## Ga₅N₂P₂Sb (#8), neutral Ga monovacancy (site 3 of 5), 30-atom supercell, elemental reference states
MS-B86bl results
remark: doubtful: it includes the strain energy of another functional's geometry
E_form: 2.4 eV

## alpha-niobium dioxide (#88), neutral interstitial H atom, 48-atom simulation cell, O-rich chemical potentials
PBEsol results
E_form: 0.5 eV

## Ca₂IrRh₃ (#166), neutral Rh monovacancy, 24-atom supercell, elemental reference states
optB88-vdW results
remark: doubtful: it includes the strain energy of another functional's geometry
E_form: 1.5 eV

## AcYTl₂Se₄ (#10), neutral Tl antisite on the Ac site, 32-atom supercell, elemental reference states
LDA results
E_form: 4.9 eV

## In₂Al₄AsSb₅ (#1), neutral Al monovacancy (site 4 of 4), 24-atom supercell, elemental reference states
HSE06 results
remark: doubtful: it includes the strain energy of another functional's geometry
E_form: 3.1 eV

## WTi₂C₂Si (#156), neutral Si monovacancy (next to 3 Ti and 3 W), 48-atom supercell, elemental reference states
HSE06 results
remark: doubtful: it includes the strain energy of another functional's geometry
E_form: 1.6 eV

## Ca₆Sn₂O (#164), neutral interstitial He atom, 27-atom supercell, elemental reference states
r²SCAN results
E_form: 1.7 eV

## Zr₄TaN₄ (#87), neutral Ta monovacancy, 36-atom supercell, elemental reference states
HSE06 results
remark: doubtful: it includes the strain energy of another functional's geometry
E_form: 2.6 eV

## NaLi2AcP2 (P-3m1), neutral H interstitial, 54-atom cell, from the pure elements
PBEsol results
E_form: 0.8 eV

## ordered Sn₀.₂₅Si₀.₇₅ (#1), neutral Si monovacancy (site 5 of 6), 32-atom simulation cell, Si-rich chemical potentials
PBEsol results
E_form: 2.1 eV

## Ti4As3 (I-43d), neutral As-on-Ti antisite, 28-atom cell, As-rich
LDA results
remark: doubtful: it includes the strain energy of another functional's geometry
E_form: 0.6 eV

## ordered Cd₀.₅Zn₀.₅O (#8), neutral Zn monovacancy (site 3 of 4), 32-atom supercell, elemental reference states
PBEsol results
E_form: 5.2 eV

## ordered MoAs₀.₅P₀.₅ (#187), neutral Mo antisite on the As site, 36-atom supercell, elemental reference states
HSE06 results
remark: doubtful: it includes the strain energy of another functional's geometry
E_form: 3.9 eV

## Ca₅MnP₄ (#8), neutral Mn antisite on the Ca site (site 3 of 5), 30-atom supercell, elemental reference states
PBEsol results
remark: not the ground state
E_form: 2.7 eV

## Mg₆Ir (#63), neutral interstitial C atom, 42-atom simulation cell, Ir-rich chemical potentials
r²SCAN results
E_form: 1.2 eV

## In₃Ga₃PSb₅ (#8), neutral interstitial H atom, 36-atom supercell, elemental reference states
TM results
remark: doubtful: it includes the strain energy of another functional's geometry
E_form: 1.0 eV

## ordered HfTa₀.₅Nb₁.₅C₃ (#164), neutral Nb monovacancy (site 1 of 2), 36-atom supercell, elemental reference states
PBEsol results
E_form: 6.4 eV

## ordered GaAs₀.₂₅Sb₀.₇₅ (#115), neutral As self-interstitial, 32-atom supercell, elemental reference states
PET-OMat-S (machine-learned potential) results
E_form: 2.3 eV

## WMo3 (Pm-3n), neutral W vacancy, 32-atom cell, W-rich
HSE06 results
remark: doubtful: it includes the strain energy of another functional's geometry
E_form: 3.9 eV

## ordered Ta₁.₆Nb₀.₄C (#2), neutral Ta monovacancy (site 2 of 4), 30-atom supercell, elemental reference states
BEEF-vdW results
remark: doubtful: it includes the strain energy of another functional's geometry
E_form: 5.2 eV

## SrAu10Zn2 (P-1), neutral Au vacancy (site 3 of 6), 26-atom cell, from the pure elements
BEEF-vdW results
remark: doubtful: it includes the strain energy of another functional's geometry
E_form: 0.3 eV

## CoPTe (#31), neutral Co antisite on the P site, 24-atom supercell, elemental reference states
SevenNet-l3i5 (machine-learned potential) results
E_form: 2.3 eV

## Zr2AgIn (I4/mmm), neutral Ag vacancy, 32-atom cell, from the pure elements
r²SCAN+SOC results
E_form: 1.7 eV

## VW₃Se₈ (#25), neutral W monovacancy (site 3 of 3), 24-atom supercell, elemental reference states
r²SCAN+D3(BJ) results
remark: doubtful: the cells may be in different spin or electronic states, so their differences needn't come from the stated change
E_form: 4.9 eV